DFT results

ωB97X-V predicts that TS(NiCl2 + SiHCl3 → Ni(SiCl3)Cl + HCl, gas-phase silylation) (S = 0 pathway) has an incipient H–Cl bond distance of 1.77 Å and a Mayer's bond order for the nascent hydrogen-chlorine bond of 0.29.